DFT results

crystal & space group & theory & calculated SOC-corrected band gap [eV] \\
\hline
Sr2Au4In3Ge & P-4m2, no. 115 & r2SCAN & 0.00 \\
Ca2Pt4Zn3In & P-4m2 & r2SCAN & 0.00 \\
BaPtBi & C2/m, no. 12 & r²SCAN+rVV10 & 0.00 \\
V2WCr3 & Cmmm & r2SCAN & 0.00 \\
Bi6O8F & R-3 & r2SCAN & 0.00 \\
Pd2Pt8Ge & C2/m, no. 12 & r2SCAN & 0.00 \\
Pt12CuSn3 & P4/mmm, no. 123 & r2SCAN & 0.00 \\
Cu3Cr4Te8 & Imm2, no. 44 & r2SCAN & 0.00 \\